HgZnS2 in #122 was studied in r²SCAN, where its one-dimensional rms displacement of Hg atoms at 298 K equals 0.155 Å, its one-dimensional rms displacement of Zn atoms at 298 K equals 0.115 Å and its one-dimensional rms displacement of S atoms at 298 K equals 0.108 Å.
Within r²SCAN, CaGe(BO3)2 in #148 is found to have a one-dimensional rms displacement of Ca atoms at 298 K of 0.079 Å, a one-dimensional rms displacement of Ge atoms at 298 K of 0.058 Å, a one-dimensional rms displacement of B atoms at 298 K of 0.067 Å and a one-dimensional rms displacement of O atoms at 298 K of 0.075 Å.
Within r²SCAN, Gd3MnGaS7 in #173 is found to have a one-dimensional rms displacement of Gd atoms at 298 K of 0.092 Å, a one-dimensional rms displacement of Mn atoms at 298 K of 0.098 Å, a one-dimensional rms displacement of Ga atoms at 298 K of 0.089 Å and a one-dimensional rms displacement of S atoms at 298 K of 0.090 Å.
Ru2B3 in P63/mmc was studied in r²SCAN, where its one-dimensional rms displacement of Ru atoms at 298 K equals 0.044 Å and its one-dimensional rms displacement of B atoms at 298 K equals 0.062 Å.
CaMn3Cl8 in R-3m was studied in r²SCAN+U+rVV10, where its one-dimensional rms displacement of Ca atoms at 298 K equals 0.153 Å, its one-dimensional rms displacement of Mn atoms at 298 K equals 0.135 Å and its one-dimensional rms displacement of Cl atoms at 298 K equals 0.134 Å.
Within r²SCAN+rVV10, Cd3SeS2 in Fdd2 is found to have a one-dimensional rms displacement of Cd atoms at 298 K of 0.142 Å, a one-dimensional rms displacement of Se atoms at 298 K of 0.129 Å and a one-dimensional rms displacement of S atoms at 298 K of 0.125 Å.
Ag2Ni3F8 in #12 was studied in r²SCAN+U, where its one-dimensional rms displacement of Ag atoms at 298 K equals 0.128 Å, its one-dimensional rms displacement of Ni atoms at 298 K equals 0.100 Å and its one-dimensional rms displacement of F atoms at 298 K equals 0.120 Å.
Within r²SCAN+rVV10, Rb2SnSbH in #11 is found to have a one-dimensional rms displacement of Rb atoms at 298 K of 0.173 Å, a one-dimensional rms displacement of Sn atoms at 298 K of 0.151 Å, a one-dimensional rms displacement of Sb atoms at 298 K of 0.154 Å and a one-dimensional rms displacement of H atoms at 298 K of 0.229 Å.
Within r²SCAN+rVV10, Rb6IBr5 in #12 is found to have a one-dimensional rms displacement of Rb atoms at 298 K of 0.180 Å, a one-dimensional rms displacement of I atoms at 298 K of 0.179 Å and a one-dimensional rms displacement of Br atoms at 298 K of 0.181 Å.
Within r²SCAN, GdTaO4 in P2/c is found to have a one-dimensional rms displacement of Gd atoms at 298 K of 0.063 Å, a one-dimensional rms displacement of Ta atoms at 298 K of 0.057 Å and a one-dimensional rms displacement of O atoms at 298 K of 0.078 Å.
RbBe2PH2 in #63 was studied in r²SCAN, where its one-dimensional rms displacement of Rb atoms at 298 K equals 0.147 Å, its one-dimensional rms displacement of Be atoms at 298 K equals 0.118 Å, its one-dimensional rms displacement of P atoms at 298 K equals 0.114 Å and its one-dimensional rms displacement of H atoms at 298 K equals 0.171 Å.
Within r²SCAN, MoFeSi in #216 is found to have a one-dimensional rms displacement of Mo atoms at 298 K of 0.050 Å, a one-dimensional rms displacement of Fe atoms at 298 K of 0.051 Å and a one-dimensional rms displacement of Si atoms at 298 K of 0.060 Å.
silver ditungstate in #2 was studied in r²SCAN, where its one-dimensional rms displacement of Ag atoms at 298 K equals 0.131 Å, its one-dimensional rms displacement of W atoms at 298 K equals 0.085 Å and its one-dimensional rms displacement of O atoms at 298 K equals 0.113 Å.
CuInGa4Te8 in P-42m was studied in r²SCAN+rVV10, where its one-dimensional rms displacement of Cu atoms at 298 K equals 0.136 Å, its one-dimensional rms displacement of In atoms at 298 K equals 0.120 Å, its one-dimensional rms displacement of Ga atoms at 298 K equals 0.115 Å and its one-dimensional rms displacement of Te atoms at 298 K equals 0.112 Å.
Within r²SCAN+rVV10, α-beryllium chloride is found to have a one-dimensional rms displacement of Be atoms at 298 K of 0.157 Å and a one-dimensional rms displacement of Cl atoms at 298 K of 0.168 Å.
SrTiSi2O7 in #63 was studied in r²SCAN, where its one-dimensional rms displacement of Sr atoms at 298 K equals 0.090 Å, its one-dimensional rms displacement of Ti atoms at 298 K equals 0.070 Å, its one-dimensional rms displacement of Si atoms at 298 K equals 0.068 Å and its one-dimensional rms displacement of O atoms at 298 K equals 0.097 Å.
La3AgSiSe7 in #173 was studied in r²SCAN, where its one-dimensional rms displacement of Ag atoms at 298 K equals 0.125 Å, its one-dimensional rms displacement of La atoms at 298 K equals 0.094 Å, its one-dimensional rms displacement of Si atoms at 298 K equals 0.090 Å and its one-dimensional rms displacement of Se atoms at 298 K equals 0.097 Å.
CaVP2O7 in P-1 was studied in r²SCAN+U, where its one-dimensional rms displacement of Ca atoms at 298 K equals 0.099 Å, its one-dimensional rms displacement of V atoms at 298 K equals 0.071 Å, its one-dimensional rms displacement of P atoms at 298 K equals 0.069 Å and its one-dimensional rms displacement of O atoms at 298 K equals 0.091 Å.
MgRh6As4 in #187 was studied in r²SCAN, where its one-dimensional rms displacement of Mg atoms at 298 K equals 0.126 Å, its one-dimensional rms displacement of Rh atoms at 298 K equals 0.078 Å and its one-dimensional rms displacement of As atoms at 298 K equals 0.070 Å.
CdZnSeS in #160 was studied in r²SCAN, where its one-dimensional rms displacement of Cd atoms at 298 K equals 0.138 Å, its one-dimensional rms displacement of Zn atoms at 298 K equals 0.121 Å, its one-dimensional rms displacement of Se atoms at 298 K equals 0.121 Å and its one-dimensional rms displacement of S atoms at 298 K equals 0.104 Å.
Within r²SCAN, SrCeO3 in Pnma is found to have a one-dimensional rms displacement of Sr atoms at 298 K of 0.094 Å, a one-dimensional rms displacement of Ce atoms at 298 K of 0.065 Å and a one-dimensional rms displacement of O atoms at 298 K of 0.107 Å.
Within r²SCAN, LaB2O4F in #61 is found to have a one-dimensional rms displacement of La atoms at 298 K of 0.076 Å, a one-dimensional rms displacement of B atoms at 298 K of 0.091 Å, a one-dimensional rms displacement of O atoms at 298 K of 0.112 Å and a one-dimensional rms displacement of F atoms at 298 K of 0.116 Å.
Within r²SCAN+rVV10, Gd2NBr3 in #2 is found to have a one-dimensional rms displacement of Gd atoms at 298 K of 0.100 Å, a one-dimensional rms displacement of N atoms at 298 K of 0.099 Å and a one-dimensional rms displacement of Br atoms at 298 K of 0.132 Å.
Within r²SCAN+U, Zn2Mo3O8 in #186 is found to have a one-dimensional rms displacement of Zn atoms at 298 K of 0.073 Å, a one-dimensional rms displacement of Mo atoms at 298 K of 0.055 Å and a one-dimensional rms displacement of O atoms at 298 K of 0.071 Å.